Simulation summary

According to RPBE, interfacial Sc in the Mo(110)/N-TiN(111) coincidence interface (N-terminated TiN) (one impurity atom per 0.98 nm², near-coincidence match of 14:13 surface cells, in-plane rotation 0.8°, misfit accommodated by straining TiN 0.2% and -2.7%) (remark: the same calculation in r2SCAN missed its lab check; an idealized interface, with no sites tried inside the TiN; the fracture surfaces are metastable) has a Rice-Wang change in the work of separation per solute atom (negative if embrittling) (solute on the TiN fracture surface) of -2.73 eV.

At the harmonic transition-state theory on rev-vdW-DF2 level, Ta(CH3O)4(NH)* → Ta(CH3O)4* + NH* on TaN(10-11) (ε phase, N-term.) (remark: this method missed its lab check on barriers) shows a log10 of the forward rate constant in s⁻¹ (200 °C) of 10.4, a log10 of the forward rate constant in s⁻¹ (300 °C) of 10.9, a log10 of the forward rate constant in s⁻¹ (400 °C) of 11.3 and a log10 of the backward rate constant in s⁻¹ (300 °C, per site at unit coverages) of 2.3.

At the RPBE//r2SCAN+rVV10 level, the reaction OH* + MeOH → OMe* + H2O (surface group's replacement) on hydroxylated monoclinic HfO2(-111) surface bearing 2.3 terminal OH and 2.3 bridging OH per nm² (simulation cell of area 1.31 nm²) (remark: not checked against measurements; the barrier may be largely the molecule's release from another site) shows an activation barrier (from the adsorbed state) of 0.42 eV, a transition-state energy (relative to the separated reactants) of -0.15 eV, a reverse barrier (from the adsorbed products) of -0.04 eV and an overall barrier (largest rise from any state to a later one, desorption included) of 0.82 eV.

According to DFT (r2SCAN), C trapped at a vacancy of Nb in NbN [P-6m2] (C next to 1 N, host N displaced off the lattice sites) has a vibrational energy ħω of C in the fixed host (lowest of three modes) of 67 meV, a vibrational energy ħω of C in the fixed host (middle of three modes) of 75 meV and a vibrational energy ħω of C in the fixed host (highest of three modes) of 127 meV.

At the HISS + one-dimensional multiphonon theory with HSE06 coupling level, Ge on Al's site next to a vacancy of O in alpha-Al2O3 [R-3c] (net spin 1 μB at charge 0 and 0 μB at charge -1) (remark: depends on where the coupling is taken; such values missed their lab check badly, and real capture can be far faster) shows a direct multiphonon capture cross-section at 300 K (electron capture at charge 0) of 1.7e-17 cm².

At the harmonic transition-state theory on optB88-vdW//rev-vdW-DF2 level, the dissociation of adsorbed (CH3)2NNH2 into adsorbed CH3N(CH2)NH2 and H on I-precovered Mo(110) (5.3 I atoms per nm²) (A = 1.12 nm²) (remark: the same calculation in rev-vdW-DF2 missed its lab check on clean surfaces' barriers; the barrier may be too high, as the path starts above the reactants' lowest state; may be too fast, as any rise to the separated fragments isn't counted) shows a log10 of the forward rate constant in s⁻¹ (200 °C) of 3.2, a log10 of the forward rate constant in s⁻¹ (300 °C) of 4.7 and a log10 of the forward rate constant in s⁻¹ (400 °C) of 5.8.

At the rev-vdW-DF2 level, the reaction TiCpCl3* → Ti(cyclo[CCHCHCHCH])Cl3* + H* on Al-terminated γ-TiAl(110) precovered with 7.3 CH3 per nm² (A = 1.37 nm²) (remark: the barrier may be too high, as the path starts above the reactants' lowest state; the surface itself rearranges; counts from the reactant's rearranged layer; the top may be too high, as its layer is in a higher form than the reactant's; a lower path, on which other bonds change too, may exist) shows a C-H distance in the transition state (breaking bond) of 1.41 Å, a magnitude of the transition state's imaginary frequency (rigid slab) of 1102 cm-1, a net Bader charge on the adsorbate in the transition state of -1.29 e and a zero-point correction to the forward barrier of -0.18 eV.

At the DFT (r2SCAN) level, an O atom (bonded to 3 In and 1 Ga; 3.71 Å from the defect) at interstitial H (charge -1; as a hydroxyl; nearest metals In at 2.8 Å, In at 2.8 Å, In at 3.0 Å, In at 3.0 Å and In at 3.2 Å) in a-In-Ga-O (cation ratio In:Ga = 2:1) (remark: such values missed their lab check; a learned potential made the glass; metals trap two of the electrons, and in HSE06 such forms are almost never as stable as charge +1; includes a lasting rearrangement of the glass) shows a quadrupole coupling C_Q of ¹⁷O of 1.35 MHz and a field-gradient asymmetry η of 0.64.

According to r2SCAN+rVV10, vacancy-compensated C-doped HfO2 in the antipolar Pbca phase (anion sites 1.56% C, O sites 1.56% vacant) (σ = 0, Hf32CO62 supercell) (remark: not checked against measurements) has a computed band gap (counting any defect levels) of 2.61 eV.

At the transition-state theory on r2SCAN+rVV10 level, the reaction N-Zr(C5H5)(NH2)2* + NH3 → N-Zr(NH2)3* + CpH (co-reactant's ligand exchange; following N-H* + ZrCp(NMe2)3 → N-Zr(C5H5)(NMe2)2* + HNMe2 and then N-Zr(C5H5)(NMe2)2* + NH3 → N-Zr(C5H5)(NH2)(NMe2)* + HNMe2 and then N-Zr(C5H5)(NH2)(NMe2)* + NH3 → N-Zr(C5H5)(NH2)2* + HNMe2; the grafted Zr is bonded to one NH of the surface) on β-Si3N4(0001) slab with 6.0 NH2 and 6.0 NH surface sites per nm² (simulation cell of area 1.50 nm²) (remark: this method missed its lab check on barriers; a higher saddle may lie on the way) shows a log10 of the rate of crossing the barrier in s⁻¹ (from the gas at 1 Torr, per free site, 100 °C) of -14.0, a log10 of the rate of crossing the barrier in s⁻¹ (from the gas at 1 Torr, per free site, 200 °C) of -10.4, a log10 of the rate of crossing the barrier in s⁻¹ (from the gas at 1 Torr, per free site, 300 °C) of -8.1, a log10 of the rate of crossing the barrier in s⁻¹ (from the gas at 1 Torr, per free site, 400 °C) of -6.4, a log10 of the rate constant of crossing the barrier in s⁻¹ (from the adsorbed state, 100 °C) of -11.4 and a log10 of the rate constant of crossing the barrier in s⁻¹ (from the adsorbed state, 200 °C) of -6.0.

According to r2SCAN on r2SCAN+rVV10 geometries, the reaction Si-N + HCl → Si-Cl + H-N of one molecule with one Si-N bond in amorphous silicon nitride with excess silicon and 13 at.% incorporated H (SiN:H, simulated as Si52N56H16) (one typical site, r(Si–N) = 1.75 Å, CN of attacked Si = 1 H + 3 N, CN of leaving N = 3 Si, θ(Si–N–Si) = 108°, 133° from the reacting bond) (remark: the same calculation in r2SCAN+rVV10 missed its lab check on reaction energies; the glass is a bond-switching model) has a reaction energy (from the free gas and the empty glass, negative if favourable) of 0.47 eV.

At the binary-encounter-Bethe (BEB) theory on Hartree-Fock orbitals with an ωB97M-V threshold level, gaseous BCl2(NC4H8) (name: dichloro(pyrrolidino)borane) (remark: not checked against measurements) shows a total electron-impact ionization cross section at 10 eV of 0.102 Å², a total electron-impact ionization cross section at 12 eV of 0.402 Å², a total electron-impact ionization cross section at 15 eV of 1.96 Å², a total electron-impact ionization cross section at 20 eV of 6.07 Å², a total electron-impact ionization cross section at 30 eV of 12.3 Å² and a total electron-impact ionization cross section at 50 eV of 17.8 Å².

At the r2SCAN+rVV10 level, a free-standing (111) slab of polar orthorhombic (Pca21) Hf0.5Zr0.5O2 with 5 cation layers (polarization along the c axis, alternating Hf/Zr layers, coverage of 4 HF per 45 Å² on each surface) (remark: not checked against measurements) shows a mean bond length of F bound to 3 cations (inside the film) of 2.28 Å and a mean Bader charge of F bound to 3 cations (inside the film) of -0.81 e.

At the TASK level, carbon interstitial close to the amorphous Al2O3/amorphous InGaZn4O7 interface (0.1 Å into the amorphous Al2O3 from interface 2, bonded to 2 O + 1 Zn at charge +3, bonded to 1 Ga + 1 O + 1 Zn at charge 0) (remark: one site in one model; includes a wider rearrangement of the stack; the defect moves or rebonds away from this site; the same calculation in HSE06 missed its lab check) shows an effective correlation energy U (charge +2) of 3.79 eV and an effective correlation energy U (charge +1) of -1.53 eV.

At the RPBE ΔSCF on r2SCAN+rVV10 geometries level, a C atom (bonded to H, 2 C and Ni; one of 4 alike) of intact adsorbed NiCp2 on (2×2)-O/Ru(0001) (0.25 ML, hcp hollow) (areal coverage of 0.99 per square nanometer) (remark: not checked against measurements; partly dissociated, with a bond stretched by over 18%) shows a core-level C 1s binding-energy shift (relative to C bonded to 4 H in gaseous CH4, after adding the adsorbate-free surface's work function) of -2.21 eV.

At the HSE06 on r2SCAN geometries level, an O atom (bonded to 3 Ga at 1.85 to 1.90 Å) (the 3rd highest in coupling of 3 such) in a-In-Ga-O (cation ratio In:Ga = 1:5) (non-defective cell, melt-quench realization 7) (remark: such values missed their lab check; a learned potential made the glass) shows a quadrupole coupling C_Q of ¹⁷O of 5.54 MHz.